First-principles data

Within r2SCAN, Al2PdLi in Fm-3m, cubic is found to have a magnetization M of 0.0 μB per atom.

InPa2O6 in P-3m1 was studied in r2SCAN+rVV10, where its magnetization M equals 0.0 μB per atom.